Simulation summary

calcium platinum germanide Ca2PtGe3 in P6/mmm, No. 191 by DFT (r2SCAN) -> Pt 5d orbital occupancy per atom 9.2, centroid of the occupied Pt 5d PDOS (E_F = 0) -3.36 eV, Ge 4s orbital occupancy per atom 1.5, centroid of the occupied Ge 4s PDOS (E_F = 0) -8.92 eV, Ge 4p orbital occupancy per atom 3.3, centroid of the occupied Ge 4p PDOS (E_F = 0) -3.07 eV